DFT results

cubic Al1 Co1 Ir1 Ti1 (space group F4̄3m) was studied in DFT-r2SCAN, where its net magnetic moment μ equals 0.00 Bohr magnetons per atom.
Within DFT-r2SCAN, Pu5Si3 (space group I4/mcm) is found to have a net magnetic moment μ of 3.61 Bohr magnetons per atom.
orthorhombic Ir1 Ni3 (space group Cmmm) was studied in DFT-r2SCAN, where its net magnetic moment μ equals 0.63 Bohr magnetons per atom.
Pb2AuNpO8 (space group C2/m) was studied in DFT-r2SCAN, where its net magnetic moment μ equals 0.09 Bohr magnetons per atom.
tetragonal Ba9 H1 In4 (space group I4/m) was studied in DFT-r2SCAN, where its net magnetic moment μ equals 0.03 Bohr magnetons per atom.
rhombohedral Gd2 Ni7 (space group R3̄m) was studied in DFT-r2SCAN, where its net magnetic moment μ equals 1.39 Bohr magnetons per atom. When Gd2 Ni7 (phase not stated) is measured, the saturation moment per atom is 1.406 μB.
Within DFT-r2SCAN, cubic Cr3 N1 Rh2 (space group P4₁32) is found to have a net magnetic moment μ of 0.00 Bohr magnetons per atom.
Within DFT-r2SCAN, orthorhombic Cu3 Pd1 Zr4 (space group Pmm2) is found to have a net magnetic moment μ of 0.00 Bohr magnetons per atom.
W2Fe3Pt4 (space group C2/m) was studied in DFT-r2SCAN, where its net magnetic moment μ equals 0.78 Bohr magnetons per atom.
tetragonal Co1 Ge2 Mn1 Yb1 (space group I4̄m2) was studied in DFT-r2SCAN, where its net magnetic moment μ equals 0.46 Bohr magnetons per atom.
tetragonal Al2 B1 Co2 Y1 (space group P4/mmm) was studied in DFT-r2SCAN, where its net magnetic moment μ equals 0.21 Bohr magnetons per atom.
Within DFT-r2SCAN, tetragonal Cu4 Mn1 S4 (space group I4̄2m) is found to have a net magnetic moment μ of 0.33 Bohr magnetons per atom.